Calculated properties

We ran r2SCAN+rVV10 on ordered Sr0.75Ca0.25S in P4/mmm, No. 123 (at 600 K) and found that its cubic anharmonic force as a percentage of the harmonic force at classical thermal displacements is 24, its percent 4-phonon contribution to τ⁻¹ of heat-carrying phonons is 13 and its percent of lattice heat conduction due to interband phonon tunneling is 4. We ran r2SCAN+U on SrV2(P2O7)2 in P-1, No. 2 (at 600 K) and found that its cubic anharmonic force as a percentage of the harmonic force at classical thermal displacements is 19, its percent 4-phonon contribution to τ⁻¹ of heat-carrying phonons is 24 and its percent of lattice heat conduction due to interband phonon tunneling is 39.